DFT results

## Mg2Zn7 (#166), (11-26) surface
r²SCAN results
E_surf: 0.91 J/m2

## Hf4AlC3 (P63/mmc)
r²SCAN results
mass per unit volume: 11.07 g/cc
energy above the lowest-energy combination of other phases: 1 meV/atom
energy of cohesion: 7.48 eV per atom
electronic density of states at the Fermi level N(EF): 0.16 per eV per atom

## Nb4NiGa (#124)
r²SCAN results
volume per atom: 16.4 Å3/atom

## WCr2 (#139), (116) surface, nonmagnetic calculation
r²SCAN results
vacuum work function: 4.24 eV

## HfTe3 (hafnium tritelluride) (#11)
r²SCAN+rVV10 results
E_exf: 24.0 meV Å⁻²

## Co20Al3B6 (Fm-3m)
r²SCAN results
shear modulus G: 109 GPa
modulus of elasticity: 280 GPa

## β-Rh2As, (100) surface
GGA-PBEsol results
vacuum work function: 4.74 eV

## chalcopyrite cadmium silicon phosphide
r²SCAN+rVV10 results
bulk modulus B0: 86 GPa
experiment: bulk modulus = 97 GPa (chalcopyrite)

## Ca35PdN12Te18 (#1)
r²SCAN results
volume per atom: 24.7 Å3/atom

## Y16Mo15O48Te (#2)
HSE results
remark: the magnetic order is undecided
total magnetic moment per atom: 0.03 Bohr magnetons per atom

## chalcopyrite ZnSnP2 (I-42d)
HSE results
computed direct band gap: 1.73 eV
experiment: band gap = 1.45 eV (chalcopyrite)

## ZnSn(BO3)2 (#148)
a search for surface states (r²SCAN) results
remark: may differ on a face or cut of like energy
computed intrusion of empty surface bands into the bulk gap: 0.01 eV
computed extension of filled surface states into the gap from the valence band edge: 0.32 eV
computed portion of the bandgap spanned by surface states: 0.33 eV

## AgCdAlTe3 (C2221)
HSE results
computed direct band gap: 1.87 eV

## Sc3Co7B2 (#166)
r²SCAN results
elongation of the equilibrium crystal shape: 1
flatness of the equilibrium crystal shape: 1.01
relative area of the most exposed facet family in the Wulff construction: 22 %
⟨γ⟩_Wulff: 2.327 J/m2
formation energy of a 5-nanometer particle: -0.127 eV per atom
equilibrium crystal shape (ECS) sphericity Ψ: 0.97

## CuHg2AlSe4 (#82)
HSE results
enthalpy of formation: -0.56 eV per atom

## kotulskite (palladium monotelluride)
the RPA on formation and cohesion (on r²SCAN's orbitals) results
formation energy in the random phase approximation: -0.34 eV per atom
atomisation energy per atom within the random phase approximation (RPA): 3.24 eV per atom
experiment: formation enthalpy = -9 kcal/mol (298 K), cohesive energy = 626 kJ/mol (heats of formation)

## La2TlIn (P4/mmm), (111) surface
r²SCAN results
vacuum work function: 3.19 eV

## murdochite-type Ni6MnO8, species: O2
r²SCAN+U results
O2 release energy: 3.21 eV per molecule
first-step weight loss due to O2 release: 2.2 %

## SrNi4Zn8 (I4/mmm), (310) surface, no spin
r²SCAN results
E_surf: 1.26 J/m2

## Ga2S5 (#12)
r²SCAN+rVV10 results
volume per atom: 21.3 Å3/atom

## MgScAlO4 (#160), (11-20) surface
r²SCAN results
E_surf: 1.42 J/m2

## WRu3 (#194), (0001) surface
PET-MAD, on structures that it relaxed and DFT didn't results
remark: on (0001), next to Ru and W
dissociative adsorption energy of H2 with fragments on neighboring sites, relaxed and evaluated with a machine-learned potential: -0.96 eV

## AcRh2In2 (#129)
r²SCAN results
volume per atom: 22.9 Å3/atom

## YMnSi (#129)
r²SCAN results
total magnetic moment per atom: 0.00 Bohr magnetons per atom